{"formula": "Ga6N5P", "sg": "P31m", "xc": "hybrid DFT (HSE06)", "calculated E_g [eV]": 2.48}